With r2SCAN+U+rVV10 shifted to the HSE06 gap, we obtain for RbCaCrCl6 [P-31c] a refractive index at 589 nm (across c) of 1.71 and a refractive index at 589 nm (along c) of 1.69.
With r2SCAN+rVV10, we obtain for CuAuIn2Te4 [I-42m, tetragonal] a bulk modulus of 52 GPa.
Calculations on Nb6O [C2/m] with r2SCAN yield a resistivity times mean free path along worst axis of 18.6 ×10⁻¹⁶ Ω m².
Calculations on Ti3Cu4In2 [P-3m1, trigonal] with r2SCAN yield a volume of 15 Å³/atom.